DFT results

CuO (F-43m), -1.2% uniaxial strain along [110] | DFT-PBEsol | lowest Γ-point phonon frequency excluding acoustic modes (imaginary reported as negative): 324.9 cm⁻¹
rhombohedral SrSnF6 (R-3m) | DFT (LDA) (remark: doubtful) | hole effective mass (harmonic mean over directions): 2.500 m0